With HSE, we obtain for a neutral Sc-on-Zn antisite in Zn₄PdSc (F-43m, cubic) (24-atom supercell, referenced to the pure elements) (remark: doubtful: it includes the strain energy of another functional's geometry) an energy of formation of 1.3 eV.
Calculations on HgCdO₂ (Pmmn, orthorhombic) with PBEsol+D3(BJ) (remark: doubtful: it includes the strain energy of another functional's geometry) yield a ΔH_f of -0.7 eV per atom.
Calculations on a neutral missing O atom (next to 3 Si and 1 Zn) in Zn₂Si₃O₈ (C2/m, monoclinic) (39-atom supercell, referenced to the pure elements) with r²SCAN+rVV10 yield an energy of formation of 6.4 eV.
Calculations on Cd₃S₂O (Cc, monoclinic) with HSE yield an average distance from O to its 4 nearest neighbors of 2.234 Å and an average distance from S to its 4 nearest neighbors of 2.546 Å.
With r²SCAN, we obtain for FeRhCo2 (I-4m2) a ΔH_f of 0.0 eV per atom.
Calculations on NbTi (I4/mmm, tetragonal) with HISS yield a theoretical electronic band gap of 0.0 eV.
With HSE, we obtain for the (11-20) surface of LaAu2ZnGa2 (P-3m1) (4.4 Å film) a theoretical electronic band gap of 0.0 eV.
With GGA-PBEsol, we obtain for a neutral missing Sr atom (6-fold site) in Zn₂Sr₂Sb₂O (P6₃/mmc, hexagonal) (42-atom supercell, referenced to the pure elements) an energy of formation of 3.7 eV.
With r²SCAN, we obtain for the (110) facet of VZr₂Te₄ (C2/m, monoclinic) (11.2 Å thick film) a surface energy γ of 0.7 J/m^2.
With HSE, we obtain for the (010) facet of Mn₂SrF₆ (C2/m, monoclinic) (8.1 Å thick film) (remark: not the ground state) a largest atomic spin magnetic moment of 4.439 Bohr magnetons.
Calculations on CuPd₃Pt₂ (P4/mmm, tetragonal) with r²SCAN yield a mean density of states in a window of roughly ±0.4 eV centred on E_F of 1.283 states/eV per atom, a Voigt–Reuss–Hill shear modulus of 57.85 GPa, a Hill-averaged Young's modulus of 158.9 GPa, a single-crystal elastic constant C11 of 316.6 GPa, a single-crystal elastic constant C12 of 136.1 GPa and a single-crystal elastic constant C13 of 185.0 GPa.
Calculations on a neutral missing W atom (site 1 of 3) in Mo₃W₃TaN₇ (Cm, monoclinic) (42-atom supercell, referenced to the pure elements) with GGA-PBEsol yield an energy of formation of -1.3 eV.
Calculations on Cu₂CaSrP₂ (P-3m1, trigonal) with r²SCAN+rVV10 yield a volume of 19 A^3/atom.
Calculations on a (101) film of CaCoSb2 (about 8 Å thick (on the ordered crystal's own axes)) with DFT-LDA yield a WF of 4.4 eV.
With PBEsol+D3, we obtain for Mg-site Cu in cubic perovskite MgRbCl₃ (site fraction 1/7) (remark: doubtful: it includes the strain energy of another functional's geometry) a substitutional energy of 5.1 eV.
Calculations on SbTe (P-3m1, trigonal) with HSE06+D3(BJ) yield a theoretical energy gap between occupied and unoccupied states of 0.034 eV.